Computed values

We ran RPBE on rescaled PBEsol geometries on the Co solute atom at the (0001) surface of Ru in #194 (Co replacing a surface-layer Ru atom halfway across the terrace, one for every 8.1 Å of step, close-packed, square-faceted A step on unreconstructed vicinal (01-19) with alternating A and B steps an average of 10.5 Å apart) and found that its μ(Co) is 1.5 μB.